Q: What does r2SCAN+rVV10 give for TiO<sub>2</sub> in its anatase form (coherently strained (101) film, biaxial ε<sub>∥</sub> = -0.5%, C2/m symmetry) (remark: not checked against measurements)?
A: The mean bond distance around Ti is 1.942 Å, the min. Ti bond length is 1.921 Å, the effective number of neighbours coordinating titanium is 6, the maximum Ti displacement from the ideal position is 0.01 Å and the maximum O displacement from the ideal position is 0.01 Å.

Task: estimate the r2SCAN+rVV10 result for Ti-site-substituted TiO<sub>2</sub> of α-PbO<sub>2</sub> type containing 1 Ce per 8-formula-unit cell (fully relaxed, space group C2) (remark: not checked against measurements; the α-PbO2-type cell is partly reconstructed; the α-PbO2-type cell's phonons weren't tested).
Answer: mean bond distance around Ti 1.940 Å, effective number of neighbours coordinating titanium 5.4, mean bond distance around Ce 2.214 Å and effective number of neighbours coordinating cerium 5.8

Task: estimate the r2SCAN+rVV10 result for the 180° domain wall on (100) in tetragonal BaTiO3 (at -3% biaxial strain across the polar axis).
Answer: d<sub>mean</sub>(Ti) inside a domain 1.913 Å, d<sub>mean</sub>(Ba) inside a domain 2.831 Å, mean Ti bond length at the domain wall 1.914 Å, mean Ba bond length at the domain wall 2.830 Å, d<sub>mean</sub>(Ba) at the domain-wall-motion transition state 2.829 Å and d<sub>mean</sub>(Ti) at the domain-wall-motion transition state 1.995 Å

Q: What does r2SCAN+rVV10 give for a (110)-oriented TiO<sub>2</sub>/SiO<sub>2</sub> superlattice in the rutile structure (1 and 1 cation planes in turn, stress-free, space group Pmm2) (remark: not checked against measurements)?
A: The mean bond distance around Ti is 1.903 Å, the min. Ti bond length is 1.858 Å, the effective number of neighbours coordinating titanium is 5.8, the maximum Ti displacement from the ideal position is 0.10 Å, the mean bond distance around Si is 1.827 Å and the min. Si bond length is 1.794 Å.

Task: estimate the r2SCAN+rVV10 result for anatase TiO2 with 2 Y for Ti and 1 O vacancy in 12 formula units (lowest arrangement found, stress-free, space group P1) (remark: not checked against measurements).
Answer: mean bond distance around Ti 1.923 Å, effective number of neighbours coordinating titanium 5.4, mean bond distance around Y 2.210 Å and effective number of neighbours coordinating yttrium 5.8

Task: estimate the r2SCAN+rVV10 result for TiO<sub>2</sub> in the α-PbO<sub>2</sub> structure with 2 Ti replaced by Gd and 1 oxygen vacancy in a cell of 12 formula units (energetically preferred among sampled configurations, mechanically free, P1 structure) (remark: not checked against measurements; the α-PbO2-type cell is partly reconstructed; the α-PbO2-type cell's phonons weren't tested).
Answer: mean bond distance around Ti 1.918 Å, effective number of neighbours coordinating titanium 5.1, mean bond distance around Gd 2.293 Å and effective number of neighbours coordinating gadolinium 6.4

Task: estimate the r2SCAN+rVV10 result for (In, V) co-doped TiO<sub>2</sub> in the α-PbO<sub>2</sub> structure (1 In and 1 V on Ti sites per 8 f.u.) (energetically preferred among sampled configurations, mechanically free, P1 structure) (remark: not checked against measurements; the α-PbO2-type cell's phonons weren't tested).
Answer: mean bond distance around Ti 1.934 Å, effective number of neighbours coordinating titanium 5.3, mean bond distance around V 1.789 Å, effective number of neighbours coordinating vanadium 4.3, mean bond distance around In 2.126 Å and effective number of neighbours coordinating indium 5.9

Task: estimate the r2SCAN+rVV10 result for rutile TiO2 with 1 Sn for Ti in 8 formula units ((110) film clamped to the lattice of IrO2, space group P1) (remark: not checked against measurements).
Answer: mean bond distance around Ti 1.958 Å, min. Ti bond length 1.861 Å, effective number of neighbours coordinating titanium 5.6, maximum Ti displacement from the ideal position 0.15 Å, mean bond distance around Sn 2.049 Å and min. Sn bond length 1.984 Å

Task: estimate the r2SCAN+rVV10 result for (Zn, Ta) co-doped TiO<sub>2</sub> in the α-PbO<sub>2</sub> structure (2 Zn and 4 Ta on Ti sites per 12 f.u.) (most stable of the configurations tested, unstressed P-1 structure) (remark: not checked against measurements; the α-PbO2-type cell's phonons weren't tested).
Answer: mean bond distance around Ti 1.934 Å, effective number of neighbours coordinating titanium 5.4, mean bond distance around Ta 1.973 Å, effective number of neighbours coordinating tantalum 5.6, mean bond distance around Zn 2.070 Å and effective number of neighbours coordinating zinc 5.4

Task: estimate the r2SCAN+rVV10 result for yttrium-doped TiO<sub>2</sub> anatase with interstitial hydrogen (1 Y in place of Ti and 1 H_int in 8 formula units) (energetically preferred among sampled configurations, mechanically free, P1 structure) (remark: not checked against measurements).
Answer: mean bond distance around Ti 1.940 Å, effective number of neighbours coordinating titanium 5.7, mean bond distance around Y 2.216 Å, effective number of neighbours coordinating yttrium 5.8, mean bond distance around H 0.972 Å and effective number of neighbours coordinating hydrogen 1

Task: estimate the r2SCAN+rVV10 result for α-PbO2-type TiO2 with 1 Be for Ti and 2 Ta for Ti in 16 formula units (lowest arrangement found, stress-free, space group P1) (remark: not checked against measurements; the α-PbO2-type cell is partly reconstructed; the α-PbO2-type cell's phonons weren't tested).
Answer: mean bond distance around Ti 1.937 Å, effective number of neighbours coordinating titanium 5.4, mean bond distance around Be 1.651 Å, effective number of neighbours coordinating beryllium 3.7, mean bond distance around Ta 1.968 Å and effective number of neighbours coordinating tantalum 5.7

Task: estimate the r2SCAN+rVV10 result for rutile TiO2 ((100) film strained 50% of the way to the lattice of RuO2, space group Pnn2) (remark: not checked against measurements).
Answer: mean bond distance around Ti 1.958 Å, min. Ti bond length 1.913 Å, effective number of neighbours coordinating titanium 5.9, maximum Ti displacement from the ideal position 0.07 Å and maximum O displacement from the ideal position 0.01 Å

Q: What does r2SCAN+rVV10 give for Ca-doped rutile TiO<sub>2</sub> with 1 Ca replacing Ti and 1 O vacancy per 8 formula units (most stable ordering identified (Cm), optimized at zero stress) (remark: not checked against measurements)?
A: The mean bond distance around Ti is 1.905 Å, the min. Ti bond length is 1.718 Å, the effective number of neighbours coordinating titanium is 5, the maximum Ti displacement from the ideal position is 0.44 Å, the mean bond distance around Ca is 2.279 Å and the min. Ca bond length is 2.227 Å.

Task: estimate the r2SCAN+rVV10 result for rutile TiO2 with 1 Sc for Ti and 1 Ta for Ti in 8 formula units (lowest arrangement found, stress-free, space group Cm) (remark: not checked against measurements; functionals give different space groups).
Answer: mean bond distance around Ti 1.954 Å, min. Ti bond length 1.861 Å, effective number of neighbours coordinating titanium 5.8, maximum Ti displacement from the ideal position 0.13 Å, mean bond distance around Sc 2.072 Å and min. Sc bond length 2.062 Å

Task: estimate the r2SCAN+rVV10 result for anatase TiO2 with 1 Be for Ti and 2 Sb for Ti in 8 formula units (lowest arrangement found, stress-free, space group P1) (remark: not checked against measurements).
Answer: mean bond distance around Ti 1.938 Å, min. Ti bond length 1.777 Å, effective number of neighbours coordinating titanium 5.6, maximum Ti displacement from the ideal position 0.19 Å, mean bond distance around Sb 1.970 Å and min. Sb bond length 1.912 Å

Task: estimate the r2SCAN+rVV10 result for erbium-doped TiO<sub>2</sub> anatase with interstitial hydrogen (1 Er in place of Ti and 1 H_int in 8 formula units) (most stable ordering identified (Cm), optimized at zero stress) (remark: not checked against measurements).
Answer: mean bond distance around Ti 1.940 Å, min. Ti bond length 1.848 Å, effective number of neighbours coordinating titanium 5.7, maximum Ti displacement from the ideal position 0.25 Å, mean bond distance around Er 2.188 Å and min. Er bond length 2.103 Å

Task: estimate the r2SCAN+rVV10 result for the anatase polymorph of TiO<sub>2</sub> with substitution of 1 Ti by Bi and 1 O by F in every 8 formula units (most stable ordering identified (Cm), optimized at zero stress) (remark: not checked against measurements; functionals give different space groups).
Answer: mean bond distance around Ti 1.938 Å, min. Ti bond length 1.846 Å, effective number of neighbours coordinating titanium 5.8, maximum Ti displacement from the ideal position 0.31 Å, mean bond distance around Bi 2.295 Å and min. Bi bond length 2.194 Å

Q: What does r2SCAN+rVV10 give for α-PbO2-type TiO2 with 4 Si for Ti in 8 formula units (one quasi-random cell, stress-free, space group P1) (remark: not checked against measurements; the α-PbO2-type cell's phonons weren't tested)?
A: The mean bond distance around Ti is 1.934 Å, the effective number of neighbours coordinating titanium is 5.7, the mean bond distance around Si is 1.795 Å and the effective number of neighbours coordinating silicon is 5.9.

Q: What does r2SCAN+rVV10 give for the anatase polymorph of TiO<sub>2</sub> with substitution of 1 Ti by Y and 1 O by F in every 16 formula units (lowest-energy configuration found, zero stress, space group Pm) (remark: not checked against measurements)?
A: The mean bond distance around Ti is 1.942 Å, the min. Ti bond length is 1.845 Å, the effective number of neighbours coordinating titanium is 5.8, the maximum Ti displacement from the ideal position is 0.19 Å, the mean bond distance around Y is 2.194 Å and the min. Y bond length is 2.113 Å.

Task: estimate the r2SCAN+rVV10 result for rutile TiO<sub>2</sub> with 1 Ti replaced by Si in a supercell of 8 formula units (coherently strained (001) film, biaxial ε<sub>∥</sub> = -2%, C2/m symmetry) (remark: not checked against measurements).
Answer: mean bond distance around Ti 1.935 Å, min. Ti bond length 1.869 Å, effective number of neighbours coordinating titanium 5.9, maximum Ti displacement from the ideal position 0.15 Å, mean bond distance around Si 1.799 Å and min. Si bond length 1.781 Å

Task: estimate the r2SCAN+rVV10 result for (In, Ta) co-doped TiO<sub>2</sub> in the α-PbO<sub>2</sub> structure (1 In and 1 Ta on Ti sites per 8 f.u.) (energetically preferred among sampled configurations, mechanically free, C2 structure) (remark: not checked against measurements; the α-PbO2-type cell's phonons weren't tested).
Answer: mean bond distance around Ti 1.937 Å, effective number of neighbours coordinating titanium 5.4, mean bond distance around Ta 1.983 Å, effective number of neighbours coordinating tantalum 5.7, mean bond distance around In 2.131 Å and effective number of neighbours coordinating indium 5.9

Task: estimate the r2SCAN+rVV10 result for (Ca, Ta) co-doped rutile TiO<sub>2</sub> with 1 Ca and 2 Ta on Ti sites in 8 formula units (most stable ordering identified (Cm), optimized at zero stress) (remark: not checked against measurements).
Answer: mean bond distance around Ti 1.939 Å, min. Ti bond length 1.804 Å, effective number of neighbours coordinating titanium 5.3, maximum Ti displacement from the ideal position 0.28 Å, mean bond distance around Ta 1.980 Å and min. Ta bond length 1.912 Å

Q: What does r2SCAN+rVV10 give for Sc-doped rutile TiO<sub>2</sub> with 2 Sc replacing Ti and 1 O vacancy per 8 formula units (+2% biaxially strained (001) film, most stable arrangement identified, orthorhombic Imm2) (remark: not checked against measurements)?
A: The mean bond distance around Ti is 1.921 Å, the min. Ti bond length is 1.755 Å, the effective number of neighbours coordinating titanium is 5.1, the maximum Ti displacement from the ideal position is 0.43 Å, the mean bond distance around Sc is 2.113 Å and the min. Sc bond length is 2.077 Å.

Q: What does r2SCAN+rVV10 give for TiO<sub>2</sub> in the α-PbO<sub>2</sub> structure with 2 Ti replaced by Ga and 1 oxygen vacancy in a cell of 12 formula units (energetically preferred among sampled configurations, mechanically free, P1 structure) (remark: not checked against measurements; the α-PbO2-type cell's phonons weren't tested)?
A: The mean bond distance around Ti is 1.936 Å, the effective number of neighbours coordinating titanium is 5.4, the mean bond distance around Ga is 1.911 Å and the effective number of neighbours coordinating gallium is 4.9.

Q: What does r2SCAN+rVV10 give for aluminum-doped TiO<sub>2</sub> anatase with interstitial lithium (1 Al in place of Ti and 1 Li_int in 16 formula units) (energetically preferred among sampled configurations, mechanically free, C2 structure) (remark: not checked against measurements)?
A: The mean bond distance around Ti is 1.946 Å, the min. Ti bond length is 1.871 Å, the effective number of neighbours coordinating titanium is 5.9, the maximum Ti displacement from the ideal position is 0.08 Å, the mean bond distance around Al is 1.909 Å and the min. Al bond length is 1.885 Å.

Q: What does r2SCAN+rVV10 give for rutile TiO2 with 1 Hf for Ti in 8 formula units ((110) film at -2% biaxial strain, space group C2/m) (remark: not checked against measurements; for one orientation of the dopants)?
A: The mean bond distance around Ti is 1.937 Å, the min. Ti bond length is 1.876 Å, the effective number of neighbours coordinating titanium is 5.9, the maximum Ti displacement from the ideal position is 0.11 Å, the mean bond distance around Hf is 2.037 Å and the min. Hf bond length is 2.010 Å.

Task: estimate the r2SCAN+rVV10 result for (Y, Sb) co-doped TiO<sub>2</sub> in the α-PbO<sub>2</sub> structure (1 Y and 1 Sb on Ti sites per 8 f.u.) (energetically preferred among sampled configurations, mechanically free, C2 structure) (remark: not checked against measurements; the α-PbO2-type cell's phonons weren't tested).
Answer: mean bond distance around Ti 1.932 Å, effective number of neighbours coordinating titanium 5.3, mean bond distance around Sb 2.013 Å, effective number of neighbours coordinating antimony 5.9, mean bond distance around Y 2.215 Å and effective number of neighbours coordinating yttrium 5.8

Q: What does r2SCAN+rVV10 give for gallium-doped TiO<sub>2</sub> anatase with interstitial hydrogen (2 Ga in place of Ti and 2 H_int in 8 formula units) (energetically preferred among sampled configurations, mechanically free, P21 structure) (remark: not checked against measurements)?
A: The mean bond distance around Ti is 1.940 Å, the min. Ti bond length is 1.888 Å, the effective number of neighbours coordinating titanium is 5.8, the maximum Ti displacement from the ideal position is 0.08 Å, the mean bond distance around Ga is 1.974 Å and the min. Ga bond length is 1.922 Å.

Task: estimate the r2SCAN+rVV10 result for rutile-type TiO<sub>2</sub> with 1 Er on the Ti sublattice and 1 F on the O sublattice per 8-formula-unit cell (most stable ordering identified (Cm), optimized at zero stress) (remark: not checked against measurements).
Answer: mean bond distance around Ti 1.938 Å, min. Ti bond length 1.783 Å, effective number of neighbours coordinating titanium 5.5, maximum Ti displacement from the ideal position 0.21 Å, mean bond distance around Er 2.178 Å and min. Er bond length 2.137 Å

Task: estimate the r2SCAN+rVV10 result for a (110) superlattice of rutile TiO2 and GeO2 (1 and 3 cation planes in turn, stress-free, space group Pmmm) (remark: not checked against measurements).
Answer: mean bond distance around Ti 1.925 Å, min. Ti bond length 1.900 Å, effective number of neighbours coordinating titanium 6, maximum Ti displacement from the ideal position 0.00 Å, mean bond distance around Ge 1.897 Å and min. Ge bond length 1.882 Å

Task: estimate the r2SCAN+rVV10 result for anatase-type TiO<sub>2</sub> with Ti-site co-doping by 1 Lu and 1 Ta per 8 formula units (energetically preferred among sampled configurations, mechanically free, P2 structure) (remark: not checked against measurements).
Answer: mean bond distance around Ti 1.955 Å, effective number of neighbours coordinating titanium 5.9, mean bond distance around Lu 2.119 Å, effective number of neighbours coordinating lutetium 5.8, mean bond distance around Ta 1.956 Å and effective number of neighbours coordinating tantalum 5.6

Task: estimate the r2SCAN+rVV10 result for rutile-type TiO<sub>2</sub> with 1 La on the Ti sublattice and 1 F on the O sublattice per 16-formula-unit cell (most stable ordering identified (Cm), optimized at zero stress) (remark: not checked against measurements; the rutile cell is partly reconstructed; the rutile cell can't hold a distortion that may lower it).
Answer: mean bond distance around Ti 1.947 Å, min. Ti bond length 1.781 Å, effective number of neighbours coordinating titanium 5.6, maximum Ti displacement from the ideal position 0.26 Å, mean bond distance around La 2.304 Å and min. La bond length 2.242 Å